First-principles data

DFT (PBEsol) run on HgPb2Sn [#8], under 1.5 GPa pressure finished: distance from lead to the furthest atom in its first coordination sphere = 3.501 Å, change in cell volume = -2.784 %
rev-vdW-DF2 run on BeF4Pb [#62], under 0.5 GPa pressure finished: distance from lead to the furthest atom in its first coordination sphere = 2.473 Å, change in cell volume = -2.848 %
DFT (PBEsol) run on Br2Cl3Cs2IPb2 [#25] finished: distance from lead to the furthest atom in its first coordination sphere = 3.079 Å
rev-vdW-DF2 run on PbSSeSn [#6], (001) in-plane biaxial strain of -2% finished: distance from lead to the furthest atom in its first coordination sphere = 3.615 Å, strain component in the direction normal to (001) = 0.965 %
DFT (PBE) run on O9Pb3SnTi2 [#6], -0.8% strain applied along the [010] axis finished: distance from lead to the furthest atom in its first coordination sphere = 2.952 Å, average lateral strain = 0.396 %
DFT (PBE) run on Cd4Pb3Sr4Te3 [#8], (001) in-plane biaxial strain of -3% finished: distance from lead to the furthest atom in its first coordination sphere = 3.165 Å, strain component in the direction normal to (001) = 3.123 %
DFT-LDA run on Cs2PbSnI6 [Pmc21], +1.5% biaxial strain in the (001) plane finished: distance from lead to the furthest atom in its first coordination sphere = 3.326 Å, strain component in the direction normal to (001) = -1.703 %
DFT (PBEsol) run on PbGe5 [P21], -1% biaxial strain in the (001) plane finished: distance from lead to the furthest atom in its first coordination sphere = 2.876 Å, strain component in the direction normal to (001) = 0.741 %